Computed values

[r2SCAN+rVV10] a-Hf-Al-O (cation ratio Hf:Al = 57:43) (remark: a learned potential made the glass; this method failed its lab check; its conductivities tend to be low): AF thermal conductivity at 600 K = 1.08 W/m·K
[r2SCAN+rVV10] a-Ti-Ta-O (cation ratio Ti:Ta = 79:21) (remark: a learned potential made the glass; this method failed its lab check; its conductivities tend to be low): AF thermal conductivity at 100 K = 0.463 W/m·K, AF thermal conductivity at 150 K = 0.681 W/m·K, AF thermal conductivity at 200 K = 0.844 W/m·K, AF thermal conductivity at 250 K = 0.963 W/m·K, AF thermal conductivity at 400 K = 1.16 W/m·K, AF thermal conductivity at 500 K = 1.22 W/m·K
[r2SCAN+rVV10] a-Al-Si-Mg-O (cation ratio Al:Si:Mg = 57:36:7) (remark: a learned potential made the glass; this method failed its lab check; its conductivities tend to be low): AF thermal conductivity at 600 K = 1.39 W/m·K
[r2SCAN+rVV10] amorphous Hf48La29Al23 oxide (remark: a learned potential made the glass; this method failed its lab check; its conductivities tend to be low): AF thermal conductivity at 100 K = 0.373 W/m·K, AF thermal conductivity at 150 K = 0.514 W/m·K, AF thermal conductivity at 200 K = 0.620 W/m·K, AF thermal conductivity at 250 K = 0.697 W/m·K, AF thermal conductivity at 400 K = 0.821 W/m·K, AF thermal conductivity at 500 K = 0.859 W/m·K
[r2SCAN+rVV10] a-(Al0.95La0.05)2O3 (remark: a learned potential made the glass; this method failed its lab check; its conductivities tend to be low): AF thermal conductivity at 100 K = 0.518 W/m·K, AF thermal conductivity at 150 K = 0.833 W/m·K, AF thermal conductivity at 200 K = 1.08 W/m·K, AF thermal conductivity at 250 K = 1.27 W/m·K, AF thermal conductivity at 400 K = 1.58 W/m·K, AF thermal conductivity at 500 K = 1.68 W/m·K
[r2SCAN+rVV10] amorphous Sb27Ge21As14S38 (remark: a learned potential made the glass; this method failed its lab check; its conductivities tend to be low): AF thermal conductivity at 600 K = 0.179 W/m·K
[r2SCAN+rVV10] a-Se-Te-Sb (35 at.% Te and 27 at.% Sb, balance Se) (remark: a learned potential made the glass; this method failed its lab check; its conductivities tend to be low): AF thermal conductivity at 100 K = 0.152 W/m·K, AF thermal conductivity at 150 K = 0.159 W/m·K, AF thermal conductivity at 200 K = 0.162 W/m·K, AF thermal conductivity at 250 K = 0.163 W/m·K, AF thermal conductivity at 400 K = 0.164 W/m·K, AF thermal conductivity at 500 K = 0.165 W/m·K
[r2SCAN+rVV10] a-Hf29.7Al5.6Zr1.9O45.9N17 (remark: a learned potential made the glass; this method failed its lab check; its conductivities tend to be low): AF thermal conductivity at 100 K = 0.396 W/m·K, AF thermal conductivity at 150 K = 0.547 W/m·K, AF thermal conductivity at 200 K = 0.665 W/m·K, AF thermal conductivity at 250 K = 0.753 W/m·K, AF thermal conductivity at 400 K = 0.899 W/m·K, AF thermal conductivity at 500 K = 0.945 W/m·K
[r2SCAN+rVV10] amorphous Zr85La15 oxynitride with 30% N (remark: a learned potential made the glass; this method failed its lab check; its conductivities tend to be low): AF thermal conductivity at 100 K = 0.460 W/m·K, AF thermal conductivity at 150 K = 0.640 W/m·K, AF thermal conductivity at 200 K = 0.766 W/m·K, AF thermal conductivity at 250 K = 0.852 W/m·K, AF thermal conductivity at 400 K = 0.984 W/m·K, AF thermal conductivity at 500 K = 1.02 W/m·K
[r2SCAN+rVV10] a-B-Na-P-O (cation ratio B:Na:P = 68:17:15) (remark: a learned potential made the glass; this method failed its lab check; its conductivities tend to be low): AF thermal conductivity at 100 K = 0.325 W/m·K, AF thermal conductivity at 150 K = 0.441 W/m·K, AF thermal conductivity at 200 K = 0.535 W/m·K, AF thermal conductivity at 250 K = 0.612 W/m·K, AF thermal conductivity at 400 K = 0.778 W/m·K, AF thermal conductivity at 500 K = 0.851 W/m·K
[r2SCAN+rVV10] a-BaTiO3 (remark: a learned potential made the glass; this method failed its lab check; its conductivities tend to be low): AF thermal conductivity at 600 K = 0.590 W/m·K
[r2SCAN+rVV10] amorphous In74Ga26 oxide (remark: a learned potential made the glass; this method failed its lab check; its conductivities tend to be low): AF thermal conductivity at 100 K = 0.448 W/m·K, AF thermal conductivity at 150 K = 0.588 W/m·K, AF thermal conductivity at 200 K = 0.684 W/m·K, AF thermal conductivity at 250 K = 0.749 W/m·K, AF thermal conductivity at 400 K = 0.849 W/m·K, AF thermal conductivity at 500 K = 0.878 W/m·K
[r2SCAN+rVV10] a-Sb-S-Ge (36 at.% S and 8 at.% Ge, balance Sb) (remark: a learned potential made the glass; this method failed its lab check; its conductivities tend to be low): AF thermal conductivity at 600 K = 0.166 W/m·K
[r2SCAN+rVV10] a-Te-Ge-Se-Si (28 at.% Ge, 22 at.% Se and 20 at.% Si, balance Te) (remark: a learned potential made the glass; this method failed its lab check; its conductivities tend to be low): AF thermal conductivity at 600 K = 0.156 W/m·K
[r2SCAN+rVV10] amorphous Sb37Ge31Te27Se5 (remark: a learned potential made the glass; this method failed its lab check; its conductivities tend to be low): AF thermal conductivity at 600 K = 0.161 W/m·K
[r2SCAN+rVV10] amorphous Sc46Al33La21 oxide (remark: a learned potential made the glass; this method failed its lab check; its conductivities tend to be low): AF thermal conductivity at 600 K = 1.20 W/m·K
[r2SCAN+rVV10] a-Al19.2Si19.2O49.8N11.7 (remark: a learned potential made the glass; this method failed its lab check; its conductivities tend to be low): AF thermal conductivity at 100 K = 0.472 W/m·K, AF thermal conductivity at 150 K = 0.720 W/m·K, AF thermal conductivity at 200 K = 0.907 W/m·K, AF thermal conductivity at 250 K = 1.05 W/m·K, AF thermal conductivity at 400 K = 1.29 W/m·K, AF thermal conductivity at 500 K = 1.37 W/m·K
[r2SCAN+rVV10] amorphous As40Se43Te17 (remark: a learned potential made the glass; this method failed its lab check; its conductivities tend to be low): AF thermal conductivity at 600 K = 0.136 W/m·K
[r2SCAN+rVV10] a-Si26La14O34.2N25.8 (remark: a learned potential made the glass; this method failed its lab check; its conductivities tend to be low): AF thermal conductivity at 100 K = 0.339 W/m·K, AF thermal conductivity at 150 K = 0.475 W/m·K, AF thermal conductivity at 200 K = 0.575 W/m·K, AF thermal conductivity at 250 K = 0.649 W/m·K, AF thermal conductivity at 400 K = 0.780 W/m·K, AF thermal conductivity at 500 K = 0.825 W/m·K
[r2SCAN+rVV10] a-Se-Ge-As-Si (16 at.% Ge, 9 at.% As and 7 at.% Si, balance Se) (remark: a learned potential made the glass; this method failed its lab check; its conductivities tend to be low): AF thermal conductivity at 100 K = 0.121 W/m·K, AF thermal conductivity at 150 K = 0.129 W/m·K, AF thermal conductivity at 200 K = 0.133 W/m·K, AF thermal conductivity at 250 K = 0.134 W/m·K, AF thermal conductivity at 400 K = 0.137 W/m·K, AF thermal conductivity at 500 K = 0.137 W/m·K
[r2SCAN+rVV10] amorphous Sb23Ge9In5Se63 (remark: a learned potential made the glass; this method failed its lab check; its conductivities tend to be low): AF thermal conductivity at 600 K = 0.160 W/m·K
[r2SCAN+rVV10] a-Zn-Ga-W-In-O (cation ratio Zn:Ga:W:In = 36:33:17:14) (remark: a learned potential made the glass; this method failed its lab check; its conductivities tend to be low): AF thermal conductivity at 100 K = 0.404 W/m·K, AF thermal conductivity at 150 K = 0.513 W/m·K, AF thermal conductivity at 200 K = 0.582 W/m·K, AF thermal conductivity at 250 K = 0.630 W/m·K, AF thermal conductivity at 400 K = 0.705 W/m·K, AF thermal conductivity at 500 K = 0.728 W/m·K
[r2SCAN+rVV10] a-Al25Lu14.7Si4.9O27.7N27.7 (remark: a learned potential made the glass; this method failed its lab check; its conductivities tend to be low): AF thermal conductivity at 100 K = 0.319 W/m·K, AF thermal conductivity at 150 K = 0.490 W/m·K, AF thermal conductivity at 200 K = 0.628 W/m·K, AF thermal conductivity at 250 K = 0.731 W/m·K, AF thermal conductivity at 400 K = 0.908 W/m·K, AF thermal conductivity at 500 K = 0.966 W/m·K
[r2SCAN+rVV10] amorphous Ge48Sb14Te38 (remark: a learned potential made the glass; this method failed its lab check; its conductivities tend to be low): AF thermal conductivity at 100 K = 0.156 W/m·K, AF thermal conductivity at 150 K = 0.164 W/m·K, AF thermal conductivity at 200 K = 0.167 W/m·K, AF thermal conductivity at 250 K = 0.168 W/m·K, AF thermal conductivity at 400 K = 0.170 W/m·K, AF thermal conductivity at 500 K = 0.170 W/m·K
[r2SCAN+rVV10] a-As-Se-Sb-Si (30 at.% Se, 17 at.% Sb and 9 at.% Si, balance As) (remark: a learned potential made the glass; this method failed its lab check; its conductivities tend to be low): AF thermal conductivity at 100 K = 0.135 W/m·K, AF thermal conductivity at 150 K = 0.143 W/m·K, AF thermal conductivity at 200 K = 0.146 W/m·K, AF thermal conductivity at 250 K = 0.147 W/m·K, AF thermal conductivity at 400 K = 0.149 W/m·K, AF thermal conductivity at 500 K = 0.150 W/m·K
[r2SCAN+rVV10] amorphous Sb18Se53S29 (remark: a learned potential made the glass; this method failed its lab check; its conductivities tend to be low): AF thermal conductivity at 100 K = 0.125 W/m·K, AF thermal conductivity at 150 K = 0.130 W/m·K, AF thermal conductivity at 200 K = 0.133 W/m·K, AF thermal conductivity at 250 K = 0.134 W/m·K, AF thermal conductivity at 400 K = 0.135 W/m·K, AF thermal conductivity at 500 K = 0.135 W/m·K
[r2SCAN+rVV10] a-Sn-Zn-Ga-O (cation ratio Sn:Zn:Ga = 71:22:7) (remark: a learned potential made the glass; this method failed its lab check; its conductivities tend to be low): AF thermal conductivity at 600 K = 0.906 W/m·K
[r2SCAN+rVV10] a-Te-Ge-As-Se (24 at.% Ge, 10 at.% As and 8 at.% Se, balance Te) (remark: a learned potential made the glass; this method failed its lab check; its conductivities tend to be low): AF thermal conductivity at 600 K = 0.125 W/m·K
[r2SCAN+rVV10] amorphous In91Hf9 oxide (remark: a learned potential made the glass; this method failed its lab check; its conductivities tend to be low): AF thermal conductivity at 600 K = 0.925 W/m·K
[r2SCAN+rVV10] a-Al-Ti-La-O (cation ratio Al:Ti:La = 65:19:16) (remark: a learned potential made the glass; this method failed its lab check; its conductivities tend to be low): AF thermal conductivity at 100 K = 0.450 W/m·K, AF thermal conductivity at 150 K = 0.685 W/m·K, AF thermal conductivity at 200 K = 0.863 W/m·K, AF thermal conductivity at 250 K = 0.994 W/m·K, AF thermal conductivity at 400 K = 1.21 W/m·K, AF thermal conductivity at 500 K = 1.29 W/m·K
[r2SCAN+rVV10] a-(Hf0.61Si0.39)O2 (remark: a learned potential made the glass; this method failed its lab check; its conductivities tend to be low): AF thermal conductivity at 100 K = 0.339 W/m·K, AF thermal conductivity at 150 K = 0.463 W/m·K, AF thermal conductivity at 200 K = 0.554 W/m·K, AF thermal conductivity at 250 K = 0.622 W/m·K, AF thermal conductivity at 400 K = 0.740 W/m·K, AF thermal conductivity at 500 K = 0.781 W/m·K
[r2SCAN+rVV10] a-Se-S-As (27 at.% S and 5 at.% As, balance Se) (remark: a learned potential made the glass; this method failed its lab check; its conductivities tend to be low): AF thermal conductivity at 100 K = 0.119 W/m·K, AF thermal conductivity at 150 K = 0.124 W/m·K, AF thermal conductivity at 200 K = 0.125 W/m·K, AF thermal conductivity at 250 K = 0.126 W/m·K, AF thermal conductivity at 400 K = 0.127 W/m·K, AF thermal conductivity at 500 K = 0.128 W/m·K